First-principles data

r2SCAN gives Rh3Fe3V2 [Pmmm, #47] a ħω_p (intraband, unscreened) of 4.15 eV, a smallest eigenvalue of the unscreened plasma frequency tensor of 3.77 eV, an energy of the lowest plasmon mode of 10.77 eV, a solar absorptivity of the opaque material of 37 %, a visible light transmittance of a 10 nm film of 9 % and a bandwidth of hyperbolic dispersion of 0.00 eV. r²SCAN+rVV10 predicts that C6H5ClN2O [P21/c, #14] has a V_zz(O) of -14.1 ×10²¹ V/m², an EFG asymmetry parameter η at the O site of 0.39, a magnitude of C_Q(O) of 8.71 MHz, a highest nuclear quadrupole resonance frequency of oxygen of 2.54 MHz, a V_zz(Cl) of 35.0 ×10²¹ V/m² and an EFG asymmetry parameter η at the Cl site of 0.16. r2SCAN predicts that PdCaSrO3 [C2/m, #12] has a magnitude of C_Q(Ca) of 2.34 MHz and a highest nuclear quadrupole resonance frequency of calcium of 0.501 MHz. r2SCAN predicts that Sn3ScLa12 [P4/mmm, #123] has a mean atomic volume of 32.7 Å³/atom. r2SCAN gives Mn3Ta [P3m1, #156] a Ta 5d orbital occupancy per atom of 4.2, an occupied Ta 5d band centre relative to E_F of -2.26 eV, a Mn 3d orbital occupancy per atom of 5.7 and an occupied Mn 3d band centre relative to E_F of -2.80 eV. r²SCAN+rVV10 gives Y3CeK3Se8 [R-3m, #166] an enthalpy of formation of -2.00 eV atom⁻¹. r²SCAN+U+rVV10 predicts that Mn2LiRbCl6 [C2/c, #15] has a magnitude of C_Q(Li) of 0.047 MHz, a highest nuclear quadrupole resonance frequency of lithium of 0.027 MHz, a V_zz(Mn) of 2.71 ×10²¹ V/m², an EFG asymmetry parameter η at the Mn site of 0.87, a magnitude of C_Q(Mn) of 21.6 MHz and a highest nuclear quadrupole resonance frequency of manganese of 5.84 MHz. r2SCAN predicts that InTi2Hf [P4/mmm, #123] has a mean atomic volume of 19.4 Å³/atom. r²SCAN+rVV10 gives Bi2Y4N [I4/mmm, #139] an ε″ (interband, 0.5 eV) of 46, an ε″ (interband, 0.75 eV) of 28, an ε″ (interband, 1 eV) of 18, an ε″ (interband, 1.25 eV) of 13, an ε″ (interband, 1.5 eV) of 10 and an ε″ (interband, 2 eV) of 5.4. r²SCAN+rVV10 predicts that C13H9CoNO5 [Imma, #74] has a V_zz(N) of 5.35 ×10²¹ V/m², an EFG asymmetry parameter η at the N site of 0.42, a magnitude of C_Q(N) of 2.64 MHz, a highest nuclear quadrupole resonance frequency of nitrogen of 2.26 MHz, a V_zz(Co) of 10.1 ×10²¹ V/m² and an EFG asymmetry parameter η at the Co site of 0.44. r2SCAN gives Y2FeNiC [P4/mmm] a resistivity–mean free path product along the worst axis of 33.3 ×10⁻¹⁶ Ω m². r2SCAN gives Ba2MgAl3Sn4 [P-4m2] a V_zz(Ba) of 1.25 ×10²¹ V/m², an EFG asymmetry parameter η at the Ba site of 0.53, a magnitude of C_Q(Ba) of 7.16 MHz, a highest nuclear quadrupole resonance frequency of barium of 3.74 MHz, a V_zz(Mg) of -0.19 ×10²¹ V/m² and an EFG asymmetry parameter η at the Mg site of 0.00.